Computed values

1. Lu2Zr4Ga3N3 (No. 63), (010) face: r²SCAN surface energy per unit area 1.5 J/m^2
2. Li2SrHfO4 (No. 121), (001) face: r²SCAN (remark: may be polar) surface energy per unit area 1.9 J/m^2
3. LaErIr2 (P4/mmm), (113) surface: GGA-PBEsol surface energy per unit area 1.3 J/m^2
4. Hf2Ta4N3 (No. 136), (110) face: r²SCAN surface energy per unit area 2.5 J/m^2
5. Cs3ScNb2O8 (P-3m1), (01-12) surface: r²SCAN surface energy per unit area 0.3 J/m^2
6. Hf3TaO (No. 221), (111) face: r²SCAN surface energy per unit area 2.1 J/m^2
7. LaYScAlO6 (No. 7), (11-2) face: r²SCAN surface energy per unit area 1.4 J/m^2
8. Ti6IrGa (Pm-3), (201) surface: GGA-PBEsol surface energy per unit area 2.2 J/m^2
9. Er2RuIr (No. 123), (112) face: r²SCAN surface energy per unit area 1.9 J/m^2
10. MnFe4CoRh2 (No. 129), (113) face: r²SCAN surface energy per unit area 2.4 J/m^2
11. Co3Ni5 (No. 10), (012) face: r²SCAN surface energy per unit area 2.2 J/m^2
12. TiRhAs (Pnma), (210) surface: r²SCAN surface energy per unit area 1.4 J/m^2
13. Ti3P (P42/n), (211) surface: r²SCAN surface energy per unit area 2.2 J/m^2
14. Ru4Be3Si (No. 123), (110) face: r²SCAN surface energy per unit area 2.5 J/m^2
15. ZnCr4Se3S (P-31m), (2-1-12) surface: r²SCAN surface energy per unit area 0.5 J/m^2
16. Zr3NbO (No. 221), (111) face: r²SCAN surface energy per unit area 1.9 J/m^2